Computed values

Ge2Si3 (C2/m), neutral Ge vacancy (next to 1 Ge and 3 Si), 30-atom cell / DFT-PBEsol / average outward displacement of the defect's nearest neighbors -0.367 Å / displacement d$_{max}$ of the most displaced host atom 0.640 Å
monoclinic antimony oxysulfide (C2/m, no. 12), two-dimensional (2D) nanosheet, 2 layers / r²SCAN+D3(BJ) / energy of cleavage 0.43 J m-2